First-principles data

Sn3InAu2 (space group P-6m2), Al at the Sn position (AlSn) (site 4 of 4), site fraction 1/18; DFT (r2SCAN) (remark: doubtful); substitution energy -0.1 eV
SnNiAuIn(010) surface (space group C2/m), film thickness 10.3 Å; hybrid DFT (HSE06) (remark: doubtful: it includes the strain energy of another functional's geometry); surface energy 1.0 J/m²
RuCs4O4 (space group I4/m); hybrid DFT (HSE06) (remark: not the ground state); magnetic moment 0.2 μB per atom
AlZrTaO6 (space group P42nm), (100) surface, 7.0 Å film; hybrid DFT (HSE06); surface energy 1.2 J/m²
AuAg4In7 (space group Amm2), neutral Au-on-In antisite (10-fold site), 24-atom cell, from the pure elements; hybrid DFT (HSE06) (remark: doubtful: it includes the strain energy of another functional's geometry); formation energy 0.0 eV
L12 titanium trialuminide, Pb at the Ti position (PbTi), 12.5% Pb-doped; r2SCAN+SOC; density of states within about 0.4 eV of the Fermi level 0.516 states/eV per atom
Sc4RuZn (space group P4/mmm); hybrid DFT (HSE06); calculated gap between filled and empty levels 0.000 eV
Zn2Au2YSr(11-20) surface (space group P-3m1), film thickness 6.8 Å; hybrid DFT (HSE06); calculated band gap 0.0 eV